DFT results

NiPd3O4 (space group #69)
functional: DFT (LDA)
remark: doubtful: it includes the strain energy of another functional's geometry
energy of mixing from PdO and NiO in the P42/mmc structure: 11.36 meV/atom